crystal  space group  system  theory  electron affinity [eV]
Be1 Te3 Zn2  Imm2, no. 44  (1 0 0) face, 8.4 Å thin film  r²SCAN+rVV10  3.10
Ruddlesden-Popper Rb3Cd2Cl7  -  (0 0 1) face, 13.1 Å thin film  r²SCAN  3.12
Cu2 Ge1 Se3  Cmc21, no. 36  (1 0 0) face, 17.5 Å thin film  r²SCAN  4.35
Au1 Ba2 P1  R3m, no. 160  (11-20) face, 9.1 Å thin film  DFT-LDA  2.33